clean W(110) surface, surface W atom (bonded to H and 10 W, and to As of the adsorbate; level with the adsorbate-free surface's top heavy atom; one of 3 alike) beside reacted AsH3 (split into As (on W) and 3 × H (on W)), at a coverage of 0.88/nm²
functional: r2SCAN ΔSCF on r2SCAN+rVV10 geometries
remark: its lab check passed, but had no case like this; other products may be lower
W 4f7/2 binding energy (referenced to the Fermi level, calibrated to one measured line): 31.31 eV
W 4f7/2 chemical shift referenced to the substrate's own W 4f7/2 line: -0.08 eV
W 4f7/2 BE shift from the substrate line (initial-state part only): 0.03 eV
W 4f7/2 XPS shift due to final-state effects, measured from the substrate's own peak: -0.11 eV